Calculated properties

rhombohedral Sc₄IrCo₂ (space group No. 166) was studied in TM, where its average DOS within approximately ±0.4 eV of the Fermi level equals 0.649 states/eV per atom.

hexagonal Sc₆PtSeS (space group No. 174) was studied in HSE, where its average DOS within approximately ±0.4 eV of the Fermi level equals 0.723 states/eV per atom, its highest Γ-point phonon frequency of the simulation cell equals 274.5 cm^-1 and its alloy formation enthalpy from the P-62m parent compounds Sc₆PtSe₂ and Sc₆PtS₂ equals 1.361 meV per atom.

PtAuAgZn (space group P4mm) was studied in HSE12s, where its average DOS within approximately ±0.4 eV of the Fermi level equals 0.235 states/eV per atom.

tetragonal CaZn₄Al₂ (space group No. 139) was studied in HSE, where its average DOS within approximately ±0.4 eV of the Fermi level equals 0.357 states/eV per atom.

Al substituting for W in WP2 (space group C2/m) (1 in 12) was studied in GGA-PBEsol, where its average DOS within approximately ±0.4 eV of the Fermi level equals 0.305 states/eV per atom.

Within r²SCAN, the V_As (q = 0) defect in tetragonal Sc₂AsSe (space group No. 123) (32 atoms per supercell) is found to have an average DOS within approximately ±0.4 eV of the Fermi level of 0.451 states/eV per atom.

monoclinic Ta₇PbW₈ (space group No. 12) (well-separated dopants) was studied in optB88-vdW, where its average DOS within approximately ±0.4 eV of the Fermi level equals 0.702 states/eV per atom.

The Pt_Si defect (12-fold site) in C49-TiSi₂ (1 out of 20) was studied in DFT-LDA, where its average DOS within approximately ±0.4 eV of the Fermi level equals 0.368 states/eV per atom.